DFT results

r2SCAN ΔSCF on r2SCAN+rVV10 geometries predicts that an Al atom (in C2H6Al; bonded to 2 C, and to 2 As of the surface) of the adsorbed product of the step AlMe3 → AlMe2* + Me* on pristine InAs (110) facet (adsorbate coverage of 0.64 per nm²) (remark: not checked against measurements; the product may have lower forms) has a binding-energy shift ΔEB of the Al 2p3/2 level relative to Al with 3 C neighbors in gaseous Me3Al of -1.47 eV, an initial-state component of the Al 2p3/2 core-level shift (CLS) with respect to Al bonded to 3 C in the free AlMe3 molecule of 1.14 eV and a final-state (screening) contribution to the Al 2p3/2 core-level shift relative to Al bonded to 3 C in gaseous AlMe3 of -2.61 eV.